First-principles data

Compound  Space group  System  Theory  Remark  Result
amorphous In-Ga-Zn oxide (In:Ga:Zn = 1:2:1)  -  O atom (bonded to 1 In and 2 Ga; 3.47 Å from the defect) at an O vacancy (charge 0; the missing O was bonded to 1 In, 2 Ga and 1 Zn; nearest metals Ga at 1.6 Å, In at 1.7 Å, Ga at 2.1 Å, Zn at 2.5 Å and Zn at 3.6 Å)  LAK on r2SCAN geometries  such values missed their lab check; a learned potential made the glass  C_Q(¹⁷O) 6.12 MHz
monoclinic HfO2  -  point defect Cu_{Hf}, net spin moment: 1 μB for charge 0, 2 μB for charge -1, metastable defect configuration for charge -1  HISS  the same atoms are lower as another defect; the host also self-traps holes; such values missed their lab check  vertical PL energy, valence band hole captured by the defect at q = -1 0.26 eV; vertical photoionization energy for hole emission from charge state 0 2.81 eV
gas-phase dissociation InMeF(dmp)⁺ → InF(dmp)⁺ + CH3  -  dmp: 3-dimethylaminopropyl  ωB97M-V//ωB97X-D3(BJ)  not checked against measurements  0 K dissociation energy 1.05 eV
Rh self-diffusion along the Σ5 (001) twist grain boundary in fcc Rh  -  -  RPBE  the same calculation in r2SCAN missed its lab check  E_m(V_Rh) along [310] 0.34 eV; E_m(V_Rh) along [-130] 0.35 eV
InGaZnO4 with an amorphous structure  -  O atom (bonded to 1 In, 1 Ga and 2 Zn; 2.50 Å from the defect) at an O vacancy holding one H (charge +1; as H on metal; the missing O was bonded to 3 In and 1 Zn; nearest metals Zn at 2.1 Å, In at 2.1 Å, In at 2.6 Å, In at 2.8 Å and Ga at 3.0 Å)  LAK on r2SCAN geometries  such values missed their lab check; a learned potential made the glass; the structure isn't a minimum in HSE06; the sign means little, as η is near 1  C_Q(¹⁷O) 2.56 MHz
gaseous CH3CH2OH  -  10 Pa in N2 diluent (100 Pa)  unimolecular rate theory on PBE0-D3(BJ)  the same calculation in ωB97M-V missed its lab check on main-group rates  log10 of the summed rate of all one-step unimolecular decomposition pathways in s⁻¹ at 100 °C -24.1; log10 of the summed rate of all one-step unimolecular decomposition pathways in s⁻¹ at 200 °C -16.2; log10 of the summed rate of all one-step unimolecular decomposition pathways in s⁻¹ at 300 °C -10.9; log10 of the summed rate of all one-step unimolecular decomposition pathways in s⁻¹ at 400 °C -7.2; temperature at which the overall one-step unimolecular dissociation rate reaches 0.01 s⁻¹ 620 °C
outward hopping of atomic oxygen at the Si-terminated C54-type TiSi2(111) surface  -  axes a < b < c, 1.5 O atoms/nm², from its most stable site up to 2.15 Å deep to that on the surface  BEEF-vdW on rescaled rev-vdW-DF2 geometries  not checked against measurements; the clean surface is partly reconstructed  overall energy barrier without zero-point correction 0.08 eV
Al(CH3CH(CH2)CH3)F2 adsorbed at the Al/Ni-terminated (110) face of NiAl  -  -  detailed balance with unit sticking on optB88-vdW//rev-vdW-DF2  the same calculation in rev-vdW-DF2 missed its lab check on binding energies  lg(k_des/s⁻¹) at T = 200 °C -2.6; lg(k_des/s⁻¹) at T = 300 °C 1.0; lg(k_des/s⁻¹) at T = 400 °C 3.5
C2 dissociation (C2* → 2 C*) over Ru(10-11)  -  -  harmonic transition-state theory on r2SCAN+rVV10//rev-vdW-DF2  the same calculation in rev-vdW-DF2 missed its lab check on barriers  log10 of the rate constant of the forward reaction in s⁻¹ at 200 °C 7.3; log10 of the rate constant of the forward reaction in s⁻¹ at 300 °C 8.3; log10 of the rate constant of the forward reaction in s⁻¹ at 400 °C 9.0; log10 of the site-normalized backward rate constant in s⁻¹ at unit coverages, 300 °C -6.9
the gas-phase dissociative ionization e⁻ + CdBr → Cd⁺ + Br + 2 e⁻  -  -  PBE0-D3(BJ)//ωB97X-D3(BJ)  not checked against measurements  reaction threshold energy from thermochemistry at 0 K 10.37 eV
gaseous NiCl2(AsH3)  -  name: (arsine)dichloronickel  r2SCAN-D4//ωB97X-D3(BJ)  not checked against measurements  vertical IE 9.15 eV; adiabatic ionisation energy 8.79 eV; EA_v 2.16 eV; adiabatic electron affinity 2.36 eV; anion VDE 2.58 eV
Al3Li  Pm-3m, no. 221  point defect V_{Li}  PBEsol + dilute-defect thermodynamics  the same calculation in r2SCAN missed its lab check on diffusion in compounds  effective formation energy at 300 °C in the stoichiometric crystal 0.66 eV; apparent activation energy of defect formation at 300 °C for a 0.2 at.% Al excess 0.62 eV; apparent activation energy of defect formation at 300 °C for a 0.2 at.% Li excess 0.71 eV
Ta(HI)(NH)I* decomposition to Ta(NH)I* and HI* over the N-terminated (10-11) facet of epsilon-TaN  -  -  rev-vdW-DF2  -  Ta–I distance in the transition state, breaking bond 3.33 Å; transition-state imaginary-mode wavenumber with immobile slab atoms, sign dropped 33 cm^-1; net QTAIM charge on the adsorbate in the transition state -0.53 e; ZPE correction to the forward barrier 0.00 eV
Al in place of Hf paired with a vacancy of O at the head-to-tail 90° domain wall on (011) in polar orthorhombic (Pca21) Hf0.5Zr0.5O2  -  a twin that exchanges b and c, by the operation (a,c,b), cations ordered in planes that alternate along a, charge +1, defect at (0, 0, 0) and (0.25, -0.25, -0.25) of the non-polar parent's cell, 3-fold O site, one defect per 75 Å² of wall, wall moving with oxygen staying in its cation tetrahedron  HSE06 on r2SCAN+rVV10 geometries  not checked against measurements  energy barrier for moving the defect-free domain wall over the same wall area 0.041 eV
amorphous In-Ga-Zn oxide (In:Ga:Zn = 2:1:2)  -  O atom (bonded to 2 In and 2 Zn; 2.27 Å from the defect) at an O vacancy holding two H (charge +2; as one H on metal and a hydroxyl; the missing O was bonded to 3 In and 1 Ga; nearest metals Ga at 1.8 Å, In at 2.3 Å, In at 2.5 Å, In at 2.5 Å and Ga at 3.6 Å)  LAK on r2SCAN geometries  such values missed their lab check; a learned potential made the glass  C_Q(¹⁷O) -2.84 MHz
amorphous SiO2 with an OH density of 4.1 per nm², holding the product of O-H* + MoOCl4 → O-MoOCl3* + HCl  -  reaction MoOCl3* + H2 → MoHCl3(OH)*, 1.45 nm² of surface per supercell  r2SCAN+rVV10  one patch of a glass that a learned potential made; the slab has a lower form  interatomic distance across the newly formed H–O bond in the relaxed product 0.96 Å; interatomic distance across the newly formed Mo–H bond in the relaxed product 1.63 Å